Simulation summary

formula	space group	method	r2SCAN-based isotropic Migdal–Eliashberg critical temperature corrected for spin-orbit interaction where applicable [K]
Y3In5	Cmcm	isotropic Eliashberg theory in r2SCAN	0.1
orthorhombic Mo$_3$B$_4$	Immm	isotropic Eliashberg theory in r2SCAN	12.2